1. Cs₅AuAs₂ (112̄0) (R3̄m, No. 166), d_slab = 15.3 Å: HSE06 surface energy 0.24 J/m²
2. InAu₃Sn₃ (101̄1) (R3̄, No. 148), d_slab = 13.1 Å: r²SCAN+SOC (remark: doubtful: it includes the strain energy of another functional's geometry) surface energy 0.37 J/m²